DFT results

r2SCAN on r2SCAN+rVV10 geometries predicts that a surface Mo atom (bonded to 10 Mo, and to B and Cl of the adsorbate; 0.1 Å above the adsorbate-free surface's top heavy atom; one of 2 alike) beside reacted BCl3 (split into BCl (on Mo) and 2 × Cl (on Mo)) on bare Mo(110) (coverage 0.89 per nm²) (remark: other products may be lower) has a Bader charge of Mo (ground state) of 0.26 e, a Bader charge of Mo (with the core hole, counting its charge) of -0.21 e and a range of the initial-state Mo 3d5/2 shifts over the like atoms (highest less lowest) of 0.15 eV.